First-principles data

BaGeS2 [P21/c], holes | HSE06 with spin–orbit coupling | thermopower at 600 K for a doping level of 1e+18 cm⁻³ 627 μV/K | thermopower at 600 K for a doping level of 1e+19 cm⁻³ 429 μV/K | thermopower at 600 K for a doping level of 1e+20 cm⁻³ 236 μV/K | thermopower at 600 K for a doping level of 1e+21 cm⁻³ 81 μV/K